CaZnAl3 (space group I4mm) / PBEsol / electrical resistivity of a square nanowire 8 nm wide at 300 K: 25.1 micro-ohm cm
LiHo4Al3 (space group I4/mmm) / PBEsol / electrical resistivity of a square nanowire 8 nm wide at 300 K: 63.9 micro-ohm cm
Zr6PtSb2 (space group #189) / PBEsol / electrical resistivity of a square nanowire 8 nm wide at 300 K: 24.9 micro-ohm cm
SmNbB4 (space group P6/mmm) / PBEsol / electrical resistivity of a square nanowire 8 nm wide at 300 K: 22.9 micro-ohm cm